First-principles data

tetragonal BeGeP₂ (P4̄m2) / HSE / calculated direct band gap: 1.83 eV
wurtzite aluminium antimonide, temperature: 300, mass of: Al, mass: 70.5 / Boltzmann equation in r2SCAN+rVV10, with Al's mass set to 70.5 / Tr(κ_ph)/3 at room temperature from the phonon Boltzmann equation at the r2SCAN level, with one atomic species assigned a different mass: 35.89 W/m·K / maximum directional κ_L at room temperature from the r2SCAN phonon Boltzmann transport equation with one element's mass modified: 36.14 W/m·K / κ_lat along the lowest-conductivity axis (T = 300 K, BTE, r²SCAN, mass of one atomic species changed): 35.40 W/m·K / lattice thermal conductivity anisotropy κ_max/κ_min at room temperature with one element's mass changed (BTE, r2SCAN): 1.02 / isotopically pure average lattice thermal conductivity at room temperature (r2SCAN, BTE, one element's mass changed): 36.25 W/m·K / mean phonon Γ/ω at room temperature (r2SCAN BTE, atomic mass of one species altered): 0.52 %
monoclinic BaSrMg₂Zn₂P₄ (P2₁/m) / r2SCAN+rVV10 / formation energy per atom: -0.97 eV atom⁻¹
As2SeS2 (P21/c) / r2SCAN+rVV10 / mass density: 4.00 g/cm³ / formation energy with respect to competing phases: -8 meV/atom / cohesive energy (E_coh): 3.17 eV atom⁻¹
orthorhombic YPS (Pnma) / r²SCAN / largest principal value of the r2SCAN BTE lattice thermal conductivity tensor at room temperature: 8.73 W/m·K
trigonal BaZrTeO₆ (P312), temperature: 300 / r²SCAN / r2SCAN BTE lattice thermal conductivity along c at room temperature: 2.80 W/m·K
RhGe2 (Fm-3m) / r²SCAN / V/N: 17.0 Å³/atom
cubic rubidium disilicate (Rb₂Si₂O₅) (P4̄3m) / r²SCAN / V/N: 18.2 Å³/atom
orthorhombic ordered Cd₀.₅Zn₀.₅S (Pna2₁) / r2SCAN with the gap of HSE06, with independent particles / largest principal refractive index in the long-wavelength limit: 2.30 / single-oscillator energy E_0: 6.6 eV
LiAlO2 (I41/amd) / r²SCAN / mass density: 3.53 g/cm³ / formation energy with respect to competing phases: 32 meV/atom / cohesive energy (E_coh): 5.65 eV atom⁻¹; vs expt.: density = 3.51 g/cm³ (δ)
hexagonal Mg₂NbS₂F₃ (P6̄m2) / r²SCAN / rigidity modulus: 44 GPa / elastic modulus: 115 GPa
rhombohedral trirhenium nonabromide (ReBr₃) (R3̄m) / r2SCAN with the gap of HSE06, with independent particles / film k at 193 nm: 1.08 / 193 nm refractive index (RI) of the film: 1.85